When titanium germanide (Ti<sub>6</sub>Ge) in P-6m2 is calculated with DFT-r2SCAN, the net magnetization is 0.00 μB/atom.

When BaAu3GaS4 in P4/nmm is calculated with DFT-r2SCAN, the net magnetization is 0.00 μB/atom.

When the La-Fe-Ga compound La<sub>2</sub>Fe<sub>3</sub>Ga<sub>14</sub> in I4mm is calculated with DFT-r2SCAN, the net magnetization is 0.00 μB/atom.

When WMoO<sub>2</sub>Cl<sub>4</sub> in C2/m is calculated with r2SCAN+U+rVV10, the net magnetization is 0.00 μB/atom.

When lanthanum magnesium platinum selenide (La<sub>2</sub>MgPtSe<sub>5</sub>) in Pc is calculated with r2SCAN+rVV10, the net magnetization is 0.00 μB/atom.

We ran DFT-r2SCAN on TiMo2N4 in Pbcn and found that its net magnetization is 0.00 μB/atom.

When BaMgTe2 in I-42d is calculated with DFT-HSE06, the net magnetization is 0.00 μB/atom.

When AgBSe<sub>2</sub> in I-42d is calculated with r2SCAN+rVV10, the net magnetization is 0.00 μB/atom.

We ran DFT-r2SCAN on Hf3SiC2 in P63/mmc and found that its net magnetization is 0.00 μB/atom.

When zirconium oxide (ZrO<sub>2</sub>) in P4/n is calculated with DFT-r2SCAN, the net magnetization is 0.00 μB/atom.

When calcium ruthenium indium phosphide (Ca<sub>3</sub>RuInP<sub>4</sub>) in P2<sub>1</sub>2<sub>1</sub>2 is calculated with DFT-r2SCAN, the net magnetization is 0.00 μB/atom.

When NiO in P63/mmc is calculated with r2SCAN+rVV10, the net magnetization is 0.00 μB/atom.

When the La-Th-Pu-Am compound La<sub>5</sub>Th<sub>8</sub>PuAm in P3m1 is calculated with r2SCAN+rVV10 (remark: the magnetic order is undecided), the net magnetization is 0.00 μB/atom.

When Ba2SnMo2N4 in I4/mmm is calculated with DFT-r2SCAN, the net magnetization is 0.19 μB/atom.

We ran r2SCAN+rVV10 on nickel titanium telluride (Ni<sub>3</sub>TiTe<sub>5</sub>) in P-1 and found that its net magnetization is 0.00 μB/atom.

We ran DFT-r2SCAN on strontium sulfide (Sr<sub>4</sub>S<sub>3</sub>) in P4/mmm (remark: the magnetic order is undecided) and found that its net magnetization is 0.03 μB/atom.

We ran DFT-r2SCAN on PaNi in P21/m and found that its net magnetization is 0.00 μB/atom.

When europium titanium chromium arsenide (EuTiCr<sub>3</sub>As<sub>5</sub>) in R-3m is calculated with DFT-r2SCAN (remark: the magnetic order is undecided), the net magnetization is 0.69 μB/atom.

When barium hafnium niobium telluride (Ba<sub>2</sub>HfNbTe<sub>6</sub>) in P2<sub>1</sub> is calculated with DFT-r2SCAN, the net magnetization is 0.00 μB/atom.

When Ta2VN5 in P21/c is calculated with DFT-r2SCAN, the net magnetization is 0.00 μB/atom.

We ran DFT-r2SCAN on the Mn-Pt-Al compound Mn<sub>2</sub>PtAl in P4/mmm and found that its net magnetization is 0.00 μB/atom.

We ran r2SCAN+U+rVV10 on chromium ruthenium fluoride (CrRuF<sub>8</sub>) in P-1 and found that its net magnetization is 0.00 μB/atom.

We ran r2SCAN+rVV10 on indium vanadium telluride (In<sub>2</sub>V<sub>2</sub>Te<sub>5</sub>) in P6<sub>3</sub>mc and found that its net magnetization is 0.44 μB/atom.

We ran DFT-r2SCAN on Ra<sub>5</sub>Pb<sub>2</sub>Po<sub>2</sub>Te<sub>2</sub> in R-3m and found that its net magnetization is 0.00 μB/atom.